Formula  Space group  Theory  Median of the optical transition energies [eV]
ScVO<sub>4</sub>  Cmcm  r²SCAN  6.859